First-principles data

- rhombohedral Cs3Tb2Br9 (space group R-3c): r2SCAN+rVV10 shifted to the HSE06 gap (remark: 4f levels left out) absorption threshold for vertical transitions at α = 1 μm⁻¹ 5.33 eV, computed E_onset − E_g 0.22 eV, absorption threshold for vertical transitions at α = 10 μm⁻¹ 5.40 eV, direct contribution to the absorption coefficient at 589 nm 0.00 per μm, theoretical maximum power conversion efficiency of a 0.5 μm thick solar cell from direct absorption 0.0 %
- monoclinic Zn2TiF8 (space group C2/m): r2SCAN shifted to the HSE06 gap absorption threshold for vertical transitions at α = 1 μm⁻¹ 5.94 eV, computed E_onset − E_g 0.17 eV, absorption threshold for vertical transitions at α = 10 μm⁻¹ 6.34 eV, direct contribution to the absorption coefficient at 589 nm 0.00 per μm, theoretical maximum power conversion efficiency of a 0.5 μm thick solar cell from direct absorption 0.0 %
- triclinic C9H13N3O3 (space group P-1): r2SCAN+rVV10 shifted to the HSE06 gap absorption threshold for vertical transitions at α = 1 μm⁻¹ 3.52 eV, computed E_onset − E_g 0.01 eV, absorption threshold for vertical transitions at α = 10 μm⁻¹ 3.63 eV, direct contribution to the absorption coefficient at 589 nm 0.00 per μm, theoretical maximum power conversion efficiency of a 0.5 μm thick solar cell from direct absorption 1.2 %
- tetragonal BaCuF4 (space group I4/mcm): r2SCAN shifted to the HSE06 gap absorption threshold for vertical transitions at α = 1 μm⁻¹ 5.53 eV, computed E_onset − E_g 0.10 eV, absorption threshold for vertical transitions at α = 10 μm⁻¹ 5.55 eV, direct contribution to the absorption coefficient at 589 nm 0.00 per μm, theoretical maximum power conversion efficiency of a 0.5 μm thick solar cell from direct absorption 0.0 %
- monoclinic Yb2(SeO4)3 (space group P21/c): r2SCAN shifted to the HSE06 gap absorption threshold for vertical transitions at α = 1 μm⁻¹ 4.97 eV, computed E_onset − E_g 0.02 eV, absorption threshold for vertical transitions at α = 10 μm⁻¹ 5.66 eV, direct contribution to the absorption coefficient at 589 nm 0.00 per μm, theoretical maximum power conversion efficiency of a 0.5 μm thick solar cell from direct absorption 0.0 %
- trigonal K3Li2VF8 (space group P-3m1): r2SCAN+U shifted to the HSE06 gap absorption threshold for vertical transitions at α = 1 μm⁻¹ 5.71 eV, computed E_onset − E_g 2.09 eV, absorption threshold for vertical transitions at α = 10 μm⁻¹ 7.80 eV, direct contribution to the absorption coefficient at 589 nm 0.00 per μm, theoretical maximum power conversion efficiency of a 0.5 μm thick solar cell from direct absorption 0.1 %
- triclinic C12H14Cl2N2Pd (space group P-1): r2SCAN+rVV10 shifted to the HSE06 gap absorption threshold for vertical transitions at α = 1 μm⁻¹ 4.41 eV, computed E_onset − E_g 0.33 eV, absorption threshold for vertical transitions at α = 10 μm⁻¹ 4.83 eV, direct contribution to the absorption coefficient at 589 nm 0.00 per μm, theoretical maximum power conversion efficiency of a 0.5 μm thick solar cell from direct absorption 0.0 %
- C18H12F4I2N2 (space group P-1): r2SCAN+rVV10 shifted to the HSE06 gap absorption threshold for vertical transitions at α = 1 μm⁻¹ 4.51 eV, computed E_onset − E_g 0.22 eV, absorption threshold for vertical transitions at α = 10 μm⁻¹ 4.73 eV, direct contribution to the absorption coefficient at 589 nm 0.00 per μm, theoretical maximum power conversion efficiency of a 0.5 μm thick solar cell from direct absorption 0.0 %
- tetragonal KLiAgPS4 (space group I-4): r2SCAN shifted to the HSE06 gap absorption threshold for vertical transitions at α = 1 μm⁻¹ 3.83 eV, computed E_onset − E_g 0.85 eV, absorption threshold for vertical transitions at α = 10 μm⁻¹ 4.47 eV, direct contribution to the absorption coefficient at 589 nm 0.00 per μm, theoretical maximum power conversion efficiency of a 0.5 μm thick solar cell from direct absorption 0.5 %
- triclinic C11H9AgClN3S (space group P-1): r2SCAN+rVV10 shifted to the HSE06 gap absorption threshold for vertical transitions at α = 1 μm⁻¹ 3.90 eV, computed E_onset − E_g 0.02 eV, absorption threshold for vertical transitions at α = 10 μm⁻¹ 4.19 eV, direct contribution to the absorption coefficient at 589 nm 0.00 per μm, theoretical maximum power conversion efficiency of a 0.5 μm thick solar cell from direct absorption 0.1 %
- KSmS2 (space group R-3m): r2SCAN+rVV10 shifted to the HSE06 gap (remark: 4f levels left out) absorption threshold for vertical transitions at α = 1 μm⁻¹ 3.75 eV, computed E_onset − E_g 0.61 eV, absorption threshold for vertical transitions at α = 10 μm⁻¹ 3.85 eV, direct contribution to the absorption coefficient at 589 nm 0.00 per μm, theoretical maximum power conversion efficiency of a 0.5 μm thick solar cell from direct absorption 0.3 %
- GdCuO2 (space group P63/mmc): r2SCAN shifted to the HSE06 gap absorption threshold for vertical transitions at α = 1 μm⁻¹ 4.05 eV, computed E_onset − E_g 0.12 eV, absorption threshold for vertical transitions at α = 10 μm⁻¹ 4.10 eV, direct contribution to the absorption coefficient at 589 nm 0.00 per μm, theoretical maximum power conversion efficiency of a 0.5 μm thick solar cell from direct absorption 0.0 %
- NaTl2InCl6 (space group P21/c): r2SCAN+rVV10 shifted to the HSE06 gap absorption threshold for vertical transitions at α = 1 μm⁻¹ 4.64 eV, computed E_onset − E_g 0.44 eV, absorption threshold for vertical transitions at α = 10 μm⁻¹ 5.61 eV, direct contribution to the absorption coefficient at 589 nm 0.00 per μm, theoretical maximum power conversion efficiency of a 0.5 μm thick solar cell from direct absorption 0.0 %
- triclinic Re4Xe3O10F14 (space group P-1): r2SCAN+rVV10 shifted to the HSE06 gap absorption threshold for vertical transitions at α = 1 μm⁻¹ 3.73 eV, computed E_onset − E_g 0.48 eV, absorption threshold for vertical transitions at α = 10 μm⁻¹ 3.91 eV, direct contribution to the absorption coefficient at 589 nm 0.00 per μm, theoretical maximum power conversion efficiency of a 0.5 μm thick solar cell from direct absorption 0.7 %
- KAu(SO4)2 (space group C2/c): r2SCAN shifted to the HSE06 gap absorption threshold for vertical transitions at α = 1 μm⁻¹ 3.28 eV, computed E_onset − E_g 0.12 eV, absorption threshold for vertical transitions at α = 10 μm⁻¹ 3.90 eV, direct contribution to the absorption coefficient at 589 nm 0.00 per μm, theoretical maximum power conversion efficiency of a 0.5 μm thick solar cell from direct absorption 1.7 %
- rhombohedral RbLi2BiCl6 (space group R-3): r2SCAN shifted to the HSE06 gap+SOC absorption threshold for vertical transitions at α = 1 μm⁻¹ 3.89 eV, computed E_onset − E_g 0.03 eV, absorption threshold for vertical transitions at α = 10 μm⁻¹ 3.89 eV, direct contribution to the absorption coefficient at 589 nm 0.00 per μm, theoretical maximum power conversion efficiency of a 0.5 μm thick solar cell from direct absorption 0.1 %